{"formula": "HfO₂ (polar orthorhombic Pca2₁) doped with Al on 6.25% of the cation sublattice and charge-balanced by vacancies on 1.56% of O sites", "case": "(001) thin film, in-plane biaxial strain -1%, one Hf₃₀Al₂O₆₃ quasirandom supercell, homogeneous ferroelectric switching with the path passing through the tetragonal polymorph", "xc": "DFT (PBEsol)", "remark": "not checked against measurements; the tetragonal structure is distorted", "transition-state energy for polarization switching, relative to the initial polar state [meV per formula unit]": 65.0, "energy offset of the reversed-polarization state from the starting state, without dopant migration [meV per formula unit]": 37.0, "Ps = ΔP/2 along the c axis [μC/cm²]": 49.7}
{"formula": "α-cristobalite SiO₂(101) surface with 4.9 single silanol groups/nm²", "case": "reaction O-H* + SiMe3(NHSiMe3) → O-SiMe2(NHSiMe3)* + CH4 (first ligand exchange), 1.63 nm² surface cell", "xc": "HSE06-D3(BJ)//r2SCAN+rVV10", "remark": "not checked against measurements", "energy of adsorption of the unreacted species (exothermic taken as negative) [eV]": -1.02, "energy of the separated products relative to the separated reactants [eV]": -2.19, "reaction energy ΔEr before product desorption, referenced to the separated reactants [eV]": -2.41, "energy required to desorb the gaseous product [eV]": 0.23}
{"formula": "isolated He⁰–Hf⁰ atom pair", "case": "lowest potential curve found, separated-atom asymptote set to zero", "xc": "scalar-relativistic PBE0", "remark": "not checked against measurements", "interatomic potential energy U(r) at r = 0.1 Å [eV]": 8957.7, "interatomic potential energy U(r) at r = 0.125 Å [eV]": 6135.8, "interatomic potential energy U(r) at r = 0.15 Å [eV]": 4400.4, "interatomic potential energy U(r) at r = 0.2 Å [eV]": 2448.0, "interatomic potential energy U(r) at r = 0.25 Å [eV]": 1479.4, "interatomic potential energy U(r) at r = 0.3 Å [eV]": 959.9}
{"formula": "amorphous InGaZnO4 (cooled at 270 K/ps)", "case": "O atom (bonded to 1 In, 1 Ga and 1 Zn; 3.44 Å from the defect) at an O vacancy (charge +2; the missing O was bonded to 3 In and 1 Zn; nearest metals In at 1.8 Å, Zn at 2.2 Å, In at 2.4 Å, In at 2.6 Å and Zn at 3.3 Å)", "xc": "HSE06 on r2SCAN geometries", "remark": "such values missed their lab check; a learned potential made the glass; includes a lasting rearrangement of the glass", "¹⁷O quadrupole coupling constant (C_Q) [MHz]": 5.35}
{"formula": "H-covered Si(001)-2×1, calculated in a cell of four dimers", "case": "reaction H* + H* → H2(g) (recombinative desorption) at neighbouring atoms of two dimers in one row (Si-H and Si-H), surface cell area 1.18 nm²", "xc": "RPBE//r2SCAN+rVV10", "remark": "r2SCAN+rVV10 missed its lab check on barriers", "Ea [eV]": 2.13, "reverse activation barrier measured from the adsorbed final state [eV]": 0.02, "overall barrier height, largest energy difference between any state and a later, higher one, counting desorption [eV]": 2.13}
{"formula": "the aqueous oxidation of the In-P bond of InCl2(H2O)-PH2 (a cluster model of InP) by Br2", "case": "3 further explicit waters, etchant at 1 mol/L, multistep oxidation", "xc": "ωB97M-V/SMD//B3LYP-D4", "remark": "this method missed its lab check; rough, as its top isn't a saddle; the metal has fewer neighbors than in many solids, so may react far more easily than its film; the metal may hold too few waters; ωB97M-V's barriers on metals are below measured ones", "Gibbs free energy barrier at 25 °C (largest rise from the reactants or any preceding minimum) [kJ mol⁻¹]": 23.5, "per-bond log10 TST rate (rate in s⁻¹) for 1 M etchant at T = 25 °C": 8.7}
{"formula": "A15 InNb₃", "case": "structure optimized with r2SCAN", "xc": "r2SCAN+SOC + Boltzmann transport with a constant mean free path", "remark": "not checked against measurements; the lattice has imaginary phonons at 295 K in one or more functionals", "transverse ordinary magnetoresistance Δρ/ρ0 (three-axis mean, B × mean free path = 100 T·nm) [%]": 2.4, "transverse ordinary magnetoresistance Δρ/ρ0 (three-axis mean, B × mean free path = 1000 T·nm) [%]": 64, "longitudinal orbital magnetoresistance Δρ/ρ at Bℓ = 100 T nm, averaged over three axes [%]": 0.82, "longitudinal orbital magnetoresistance Δρ/ρ at Bℓ = 1000 T nm, averaged over three axes [%]": 9.8}
{"formula": "Ge", "case": "interstitial chromium atom (Crᵢ)", "xc": "hybrid DFT (HSE06)", "remark": "this charge state isn't settled", "nearest-neighbor Cr-Ge distance (charge state +1) [Å]": 2.55}
{"formula": "complex of a Zn vacancy and 2 added H near the a-HfO₂/a-InGaZn₄O₇ interface", "case": "z = 2.2 Å into amorphous InGaZn₄O₇, with z = 0 at interface 1", "xc": "hybrid DFT (HSE06)", "remark": "one site in one model; the passivant doesn't stay bonded at the defect; the defect moves or rebonds away from this site", "integrated spin density in charge state +2 [μB]": 0.00}
{"formula": "amorphous phase of In-Ga-Zn-O with 4:1:1 cation stoichiometry", "case": "O atom (bonded to 3 In at 2.08 to 2.13 Å), sample 3, generated by quenching, no defect introduced", "xc": "LAK on r2SCAN geometries", "remark": "such values missed their lab check; a learned potential made the glass", "¹⁷O quadrupole coupling constant (C_Q) [MHz]": 4.97}
{"formula": "baddeleyite-type HfO₂", "case": "substitutional niobium on the hafnium site (Nb_{Hf}), charge +1, atom: O with 1 Nb at 1.93 Å and 2 Hf at 2.13 to 2.21 Å, 1.9 Å from the defect", "xc": "HSE06 ΔSCF on r2SCAN geometries", "remark": "such values missed their lab check", "O 1s BE shift referenced to the same crystallographic site in the pristine host [eV]": 0.70, "O 1s XPS chemical shift vs. the mean of all oxygen sites in the defect-free crystal [eV]": 0.44}
{"formula": "gaseous Sn(NH2)2⁻", "case": "doublet, anion of: diamidotin", "xc": "ωB97X-D3(BJ)", "shortest center-to-ligand Sn-N distance [Å]": 2.129, "longest centre–ligand distance r_max(Sn–N) [Å]": 2.146, "angle between two Sn–N bonds [degrees]": 91}